First-principles data

We ran r²SCAN+rVV10 on Ga₄HgAs₄Se in R3m, No. 160 and found that its ∂E_g/∂p is 88.2 meV/GPa, its calculated volume deformation potential of the band gap a_V is -6.17 eV, its calculated slope of the minimum direct gap vs. ln(V/V_0) is -6.17 eV and its bulk modulus (K) is 70.0 GPa. When Ca2InAlSe5 in Cmc21 is calculated with r²SCAN+rVV10, the ∂E_g/∂p is 19.4 meV/GPa, the calculated volume deformation potential of the band gap a_V is -0.87 eV, the calculated slope of the minimum direct gap vs. ln(V/V_0) is -2.23 eV and the bulk modulus (K) is 45.2 GPa. We ran r²SCAN+rVV10 on GeSeF in C2/m and found that its ∂E_g/∂p is -233 meV/GPa, its calculated volume deformation potential of the band gap a_V is 2.62 eV, its calculated slope of the minimum direct gap vs. ln(V/V_0) is 1.00 eV and its bulk modulus (K) is 11.3 GPa. When C3H15Cl3MnNO3P in P21 is calculated with r²SCAN+rVV10, the ∂E_g/∂p is 60.0 meV/GPa, the calculated volume deformation potential of the band gap a_V is -1.24 eV, the calculated slope of the minimum direct gap vs. ln(V/V_0) is -1.20 eV, the logarithmic volume derivative of the magnetic moment is 0.00 and the bulk modulus (K) is 20.7 GPa. We ran r²SCAN+rVV10 on Sr₆N₂Te₃ in I4/mmm, No. 139 and found that its ∂E_g/∂p is -45.3 meV/GPa, its calculated volume deformation potential of the band gap a_V is 1.86 eV, its calculated slope of the minimum direct gap vs. ln(V/V_0) is 1.86 eV and its bulk modulus (K) is 41.1 GPa. We ran r²SCAN+U on VTiO₃ in R3̄, No. 148 and found that its ∂E_g/∂p is -11.7 meV/GPa, its calculated volume deformation potential of the band gap a_V is 2.21 eV, its calculated slope of the minimum direct gap vs. ln(V/V_0) is 1.75 eV, its logarithmic volume derivative of the magnetic moment is 0.58 and its bulk modulus (K) is 189 GPa. When CuNaC₂ in P4/mmm, No. 123 is calculated with r2SCAN meta-GGA, the ∂E_g/∂p is -119 meV/GPa, the calculated volume deformation potential of the band gap a_V is 3.44 eV, the calculated slope of the minimum direct gap vs. ln(V/V_0) is 2.17 eV and the bulk modulus (K) is 28.8 GPa. We ran r2SCAN meta-GGA on NbLi₈O₆ in P1̄, No. 2 and found that its ∂E_g/∂p is -12.6 meV/GPa, its calculated volume deformation potential of the band gap a_V is 1.32 eV, its calculated slope of the minimum direct gap vs. ln(V/V_0) is 1.00 eV, its logarithmic volume derivative of the magnetic moment is 0.21 and its bulk modulus (K) is 105 GPa.